Calculated properties

* monoclinic Na₂MgZrSeS₃ [No. 12], C2/m atomic arrangement with 44% mixed pairs: BEEF-vdW (remark: doubtful: it includes the strain energy of another functional's geometry) formation energy per atom -1.5 eV atom⁻¹
* FeIrPtGa [F-43m]: TM formation energy per atom -0.3 eV atom⁻¹